At the transition-state theory on rev-vdW-DF2//r2SCAN+rVV10 level, the reaction [C7H6O]* + Ru(tmm)(CO)3 → [C7H6O]Ru(tmm)(CO)2* + CO (Ru(tmm)(CO)3 = tricarbonyl(trimethylenemethane)ruthenium) at a full inhibitor layer of benzaldehyde (bound by benzaldehyde → benzaldehyde*; 2.2 per nm²) on clean TiN(100) (1.78 nm² supercell, gas pressure 10 Pa) (remark: not checked against measurements; a higher saddle may lie on the way; an unconfirmed saddle; other bonds change too; with estimated vibrations) shows a log10 of the reactive sticking coefficient at 250 °C of -19.2.

At the transition-state theory on optB88-vdW//r2SCAN+rVV10 level, the reaction [C8H17O3P]H* + MoCl5 → [C8H17O3P]MoCl4* + HCl at a full inhibitor layer of octylphosphonic acid (bound by OctPO3H2 + OH* → PC8H18O3* + H2O; 4.1 per nm²) on a-SiO2 with an OH site density of 4.1 sites/nm² (1.45 nm² supercell, gas pressure 10 Pa) (remark: not checked against measurements; a higher saddle may lie on the way; no saddle was found; one patch of a glass that a learned potential made; the products lie above the transition state; the slab has a lower form; with estimated vibrations) shows a log10 of the reactive sticking coefficient at 400 °C of -10.3.